First-principles data

At the HSE level, monoclinic CdCl<sub>6</sub>RbRu (C2) shows a calculated E<sub>g</sub>^dir of 2.08 eV. According to r²SCAN, Na2Ca2OsO6 (C2/m) has an unsigned on-site spin magnetic moment (Os, w/ SOC) of 0.85 μ_B. At the r²SCAN level, monoclinic Au<sub>2</sub>Ba<sub>6</sub>ORh (P2<sub>1</sub>/c) shows a Ba 5d partial density of states at the Fermi level per eV per Ba atom of 0.70, a Rh 4d partial density of states at the Fermi level per eV per Rh atom of 0.16, an Au 5d partial density of states at the Fermi level per eV per Au atom of 0.034 and an O 2p partial density of states at the Fermi level per eV per O atom of 0.055. According to r2SCAN+rVV10, rhombohedral P<sub>2</sub>Te<sub>4</sub>Ti<sub>5</sub> (R-3m) has a principal EFG component V<sub>zz</sub> at the P site of 0.30 ×10²¹ V/m² and a P quadrupolar asymmetry parameter η<sub>Q</sub> of 0.00. According to r2SCAN shifted to the HSE06 gap, monoclinic BaK<sub>2</sub>O<sub>4</sub>Th (P2/m) has an index of refraction at 589 nm along a principal axis tilted 33° from a of 1.79, a refractive index n<sub>b</sub> at 589 nm of 1.86 and a n(589 nm) at 12° from c of 1.89. At the r2SCAN+U level, monoclinic MnNbO<sub>6</sub>V (Cm) shows a mean Mn spin magnetic moment including the spin polarization it induces of 5 μ_B. At the r²SCAN level, Ca2Al2Ge3 (C2/m) shows a bulk resistivity times mean free path along the axis where the product is largest of 61.3 ×10⁻¹⁶ Ω m². According to r²SCAN, tetragonal NiV<sub>2</sub> (P4<sub>2</sub>/mnm) has a distance between nearest vanadium atoms of 2.26 Å and a distance between nearest nickel atoms of 2.39 Å. According to r2SCAN+rVV10, triclinic C<sub>8</sub>H<sub>16</sub>F<sub>4</sub>O<sub>2</sub>Te (P-1) has an electron m* at 2° relative to the a axis of 5.6 m_e and an effective electron mass at 15° to the ab-plane normal of 13 m_e. At the r²SCAN level, AgIn3 (Pm-3m) shows a reflectance at 450 nm of 81 %, a reflectance at 550 nm of 85 %, a reflectance at 633 nm of 83 % and a reflectance at 650 nm of 82 %. According to r²SCAN, cubic In<sub>2</sub>LiPt (Fm-3m) has a bare conduction-electron plasma energy E<sub>p</sub> of 7.24 eV, a first (lowest) plasmon energy of 12.36 eV, an opaque-surface solar absorptance α<sub>sol</sub> of 35 %, a T<sub>vis</sub> of a 10 nm film of 32 % and an avg. Im ε<sub>inter</sub> for λ from 800 to 2500 nm of 9.3. According to r²SCAN, cubic InO<sub>6</sub>RhSr<sub>2</sub> (Fm-3m) has a N(E<sub>F</sub>) of 0.41 per eV per atom. According to r2SCAN+U, Co6O5F7 (P1) has an average atomic basin volume of cobalt from Bader analysis of 8.0 Å3, an average atomic basin volume of oxygen from Bader analysis of 12.0 Å3 and an average atomic basin volume of fluorine from Bader analysis of 11.5 Å3. At the r2SCAN+U level, monoclinic CsO<sub>8</sub>P<sub>2</sub>U (C2/m) shows a bulk elastic modulus of 23 GPa. According to r²SCAN, CrB-type SiY (Cmcm) (remark: metallic, and in good metals electrons carry most of the heat) has a Wiedemann–Franz electronic thermal conductivity at 300 K of 31 W/m·K, a B/G ratio of 1.33, a longitudinal wave velocity of 6.46 km/s, a shear-wave speed c<sub>s</sub> of 3.96 km/s, a mean sound speed of 4.37 km/s, a Debye characteristic temperature of 466 K and a κ<sub>ph</sub>,min of 1.0 W/m·K. According to r2SCAN+rVV10, monoclinic Br<sub>8</sub>Ga<sub>2</sub>Mg (C2/m) has an electron mass parallel to the a-axis of 0.37 m_e, an electron effective mass along [010] of 0.50 m_e and a conduction-band effective mass normal to the (001) plane of 0.89 m_e. According to r2SCAN+rVV10, orthorhombic CsMnSe<sub>3</sub>Zr (Cmcm) has an average atomic basin volume of cesium from Bader analysis of 35.9 Å3, an average atomic basin volume of manganese from Bader analysis of 13.6 Å3, an average atomic basin volume of zirconium from Bader analysis of 14.5 Å3 and an average atomic basin volume of selenium from Bader analysis of 33.6 Å3. At the r2SCAN+rVV10 level, orthorhombic NSnSr<sub>2</sub> (Cmcm) shows a CIE L* of 71, an a* (CIELAB colour) of 2, a yellowness (b*) of 6 and a CIELAB chroma of 6. At the r²SCAN level, tetragonal Au<sub>7</sub>Ba<sub>2</sub>In (P-4m2) shows a number of electrons in occupied 5p states per In atom of 2.3 and a mean energy of the filled indium 5p states measured from the Fermi level of -3.10 eV. According to r2SCAN+U, orthorhombic CuF<sub>4</sub>K<sub>2</sub> (Cmce) has a fully spin-polarised energy range at the top of the valence band of 0.04 eV and an E<sub>CBM</sub>(opposite spin) − E<sub>CBM</sub> of 2.24 eV. According to r2SCAN+rVV10, orthorhombic CdSeO<sub>3</sub>·H<sub>2</sub>O (Pnma) has an average atomic basin volume of cadmium from Bader analysis of 14.4 Å3, an average atomic basin volume of hydrogen from Bader analysis of 1.8 Å3, an average atomic basin volume of selenium from Bader analysis of 16.0 Å3 and an average atomic basin volume of oxygen from Bader analysis of 15.1 Å3. At the r2SCAN+rVV10 level, cubic Au<sub>3</sub>Bi<sub>4</sub>Y<sub>3</sub> (I-43d) shows an average electron effective mass of 0.19 m_e. According to r²SCAN, cubic Ge<sub>6</sub>Ir<sub>7</sub>Tm<sub>4</sub> (Im-3m) (remark: 4f levels left out) has a calculated fundamental gap including spin–orbit effects of 0.00 eV. According to r²SCAN, cubic Ru<sub>9</sub>Sb<sub>8</sub>Zn<sub>7</sub> (Fm-3m) has a N(E<sub>F</sub>) of 0.38 per eV per atom. According to r²SCAN, orthorhombic Al<sub>4</sub>MnNiY<sub>2</sub> (Amm2) has a principal EFG component V<sub>zz</sub> at the Mn site of -1.19 ×10²¹ V/m², a Mn quadrupolar asymmetry parameter η<sub>Q</sub> of 0.14, a modulus of the manganese nuclear quadrupole coupling e²Qq/h of 9.47 MHz, a highest Mn NQR frequency of 2.83 MHz, a principal EFG component V<sub>zz</sub> at the Ni site of 3.79 ×10²¹ V/m² and a Ni quadrupolar asymmetry parameter η<sub>Q</sub> of 0.16. At the r²SCAN level, Y3Ni7Cu2 (R-3m) shows a nearest-neighbour Ni–Cu distance of 2.45 Å, a distance between nearest nickel atoms of 2.48 Å, a nearest-neighbour Y–Ni distance of 2.83 Å and a nearest-neighbour Y–Cu distance of 2.87 Å. At the r2SCAN+rVV10 level, monoclinic C<sub>9</sub>H<sub>6</sub>BrNO (P2<sub>1</sub>/c) shows a nearest-neighbour C–H distance of 1.08 Å, a nearest-neighbour C–N distance of 1.31 Å, a nearest-neighbour C–O distance of 1.35 Å, a distance between nearest carbon atoms of 1.37 Å and a nearest-neighbour C–Br distance of 1.90 Å. At the r2SCAN+rVV10 level, monoclinic C<sub>15</sub>H<sub>15</sub>ClO<sub>6</sub> (P2<sub>1</sub>) shows an electron density-of-states effective mass of 6.4 m_e, a 300 K effective density of conduction-band states N<sub>C</sub> of 4e+20 cm⁻³, an energy offset of the second conduction band from the first of 0.00 eV, an effective mass (holes) of 16 m_e, a valence-band density-of-states effective mass of 9.9 m_e and a 300 K effective density of valence-band states N<sub>V</sub> of 7.8e+20 cm⁻³. At the r²SCAN level, orthorhombic Mg<sub>3</sub>Zr<sub>5</sub> (Cmmm) shows a N(E<sub>F</sub>) of 1.05 per eV per atom. According to r²SCAN, tetragonal Ga<sub>3</sub>MgPd<sub>12</sub> (P4/mmm) has a N(E<sub>F</sub>) of 0.85 per eV per atom. At the r²SCAN level, tetragonal Ga<sub>2</sub>GeSe (I-42d) shows an average atomic basin volume of gallium from Bader analysis of 18.6 Å3, an average atomic basin volume of germanium from Bader analysis of 26.5 Å3 and an average atomic basin volume of selenium from Bader analysis of 31.4 Å3. According to r²SCAN, tetragonal CInIrY<sub>2</sub> (P4/mmm) has a principal EFG component V<sub>zz</sub> at the C site of -3.28 ×10²¹ V/m² and a C quadrupolar asymmetry parameter η<sub>Q</sub> of 0.00.